RbBiS2 [R-3m] / r²SCAN+rVV10 / mean refractive index change per unit pressure: 6.72 10⁻³ per GPa / highest photoelastic stress coefficient: 46.34 per TPa / max. AOFM for longitudinal acoustic waves: 14.63 10⁻¹⁵ s³/kg / max. Brillouin FOM (n⁷p²/ρv): 469 10⁻⁹ m² s/kg
tetragonal KAgI2 [I4/mcm, no. 140] / r²SCAN+rVV10 / mean refractive index change per unit pressure: 40.00 10⁻³ per GPa / highest photoelastic stress coefficient: 15.57 per TPa / max. AOFM for longitudinal acoustic waves: 41.6 10⁻¹⁵ s³/kg / max. Brillouin FOM (n⁷p²/ρv): 530.4 10⁻⁹ m² s/kg
tetragonal La2O2Te [I4/mmm, no. 139] / r²SCAN+rVV10 / mean refractive index change per unit pressure: 5.58 10⁻³ per GPa / highest photoelastic stress coefficient: 7.3 per TPa / max. AOFM for longitudinal acoustic waves: 3.87 10⁻¹⁵ s³/kg / max. Brillouin FOM (n⁷p²/ρv): 159 10⁻⁹ m² s/kg
monoclinic RbAuI2 [C2/m, no. 12] / r²SCAN+rVV10 / mean refractive index change per unit pressure: 130.45 10⁻³ per GPa / highest photoelastic stress coefficient: 104.2 per TPa / max. Brillouin FOM (n⁷p²/ρv): 1535.9 10⁻⁹ m² s/kg
ZnSb2O4 [P42/mbc] / r²SCAN+rVV10 / mean refractive index change per unit pressure: 16.87 10⁻³ per GPa / max. AOFM for longitudinal acoustic waves: 47.7 10⁻¹⁵ s³/kg / max. Brillouin FOM (n⁷p²/ρv): 441.5 10⁻⁹ m² s/kg
rhombohedral KIO3 [R3m, no. 160] / r²SCAN+rVV10 / mean refractive index change per unit pressure: 45.12 10⁻³ per GPa / highest photoelastic stress coefficient: 40.75 per TPa / max. AOFM for longitudinal acoustic waves: 109.7 10⁻¹⁵ s³/kg / max. Brillouin FOM (n⁷p²/ρv): 2235.1 10⁻⁹ m² s/kg
α-B2O3 [P3121] / r²SCAN+rVV10 / mean refractive index change per unit pressure: 8.77 10⁻³ per GPa / highest photoelastic stress coefficient: 6.1 per TPa / max. AOFM for longitudinal acoustic waves: 4.25 10⁻¹⁵ s³/kg / max. Brillouin FOM (n⁷p²/ρv): 204.4 10⁻⁹ m² s/kg
tetragonal SrZnH4 [I4_1/a, no. 88] / r²SCAN / mean refractive index change per unit pressure: 12.00 10⁻³ per GPa / max. AOFM for longitudinal acoustic waves: 12.4 10⁻¹⁵ s³/kg / max. Brillouin FOM (n⁷p²/ρv): 210 10⁻⁹ m² s/kg
tetragonal CsAuH3 [I4/mmm, no. 139] / r²SCAN+rVV10 / mean refractive index change per unit pressure: 83.73 10⁻³ per GPa / highest photoelastic stress coefficient: 179.7 per TPa / max. AOFM for longitudinal acoustic waves: 767.72 10⁻¹⁵ s³/kg / max. Brillouin FOM (n⁷p²/ρv): 2756.5 10⁻⁹ m² s/kg
rhombohedral KNaNb2O6 [R3, no. 146] / r²SCAN+rVV10 / mean refractive index change per unit pressure: 9.05 10⁻³ per GPa / max. AOFM for longitudinal acoustic waves: 25.47 10⁻¹⁵ s³/kg / max. Brillouin FOM (n⁷p²/ρv): 1387.8 10⁻⁹ m² s/kg
KSbS2 [C2/c] / r²SCAN+rVV10 / mean refractive index change per unit pressure: 71.11 10⁻³ per GPa / max. AOFM for longitudinal acoustic waves: 249.7 10⁻¹⁵ s³/kg / max. Brillouin FOM (n⁷p²/ρv): 3456.5 10⁻⁹ m² s/kg
orthorhombic TlTcO4 [Pnma, no. 62] / r²SCAN+rVV10 / mean refractive index change per unit pressure: 45.15 10⁻³ per GPa / highest photoelastic stress coefficient: 41.81 per TPa / max. AOFM for longitudinal acoustic waves: 111.3 10⁻¹⁵ s³/kg / max. Brillouin FOM (n⁷p²/ρv): 1168.8 10⁻⁹ m² s/kg